CuTeS in P213 was studied in r2SCAN meta-GGA, where its net magnetization equals 0.00 μ_B/atom.
Rb2IO6N in Cm (wavelength: 800) was studied in at 800 nm, r2SCAN carried to HSE06's gap by Miller's rule, where its maximum phase-matched d_eff at 800 nm equals 5.48 pm/V, its phase-matched figure of merit d_eff²/n³ at 800 nm equals 5.87 pm²/V², its powder-averaged SHG coefficient at 800 nm equals 5.65 pm/V and its maximum second-order NLO coefficient d with the second harmonic co-polarized with the 800 nm pump equals 9.38 pm/V.
PdRu2Zr3 in P-3m1 (wavelength: 633, thickness: 10) was studied in DFT (PBE), where its minimum ħω_p over polarizations equals 3.87 eV, its reflectivity R(λ = 633 nm) equals 52 %, its plasmonic figure of merit −ε′/ε″ at 633 nm equals 0.01, its color coordinate L* equals 75, its CIELAB a* equals 4 and its CIELAB b* equals -2.
GaBeCo4Si2 in R-3m was studied in r2SCAN meta-GGA, where its bulk elastic modulus equals 227 GPa.
Cu3Au-type Ir3Sc was studied in r2SCAN, for the best-conducting or the mean polarisation, where its first plasmon energy Ep (best-conducting or mean polarisation) equals 12.85 eV.
Mg2GeO4 in Imma (temperature: 300, bands: hse06, carriers: electrons, doping: 19) was studied in perturbation theory (r2SCAN), where its high-frequency dielectric constant ε∞ used in the AMSET calculation equals 3.2.
Within an optimally tuned hybrid (PBE-based), SnMgNa2Te4 in I-42m is found to have a tuned short-range exact-exchange mixing parameter of 33.3 % and a Wannier function spread (tuning orbital) of 2.97 Å².
ZnBa2As2 in Ibam was studied in HSE06 hybrid DFT, where its calculated min. direct gap equals 1.32 eV.
CsAuSe2 in P4/mbm was studied in HSE06 hybrid DFT, where its calculated min. direct gap equals 2.10 eV.
LiHg2Cd in Cmcm was studied in r2SCAN meta-GGA, where its calculated bandgap energy equals 0.00 eV.
Within DFT (PBE), Li2BeSi in P63/mmc is found to have a calculated bandgap energy of 0.00 eV.
Within r2SCAN meta-GGA, CoGdLiH6 in F-43m is found to have a lowest optical phonon frequency of 176 cm⁻¹, an ω_max(Γ) without LO-TO splitting of 1623 cm⁻¹ and an in-phase vibration frequency of H and its periodic replicas of 1127 cm⁻¹.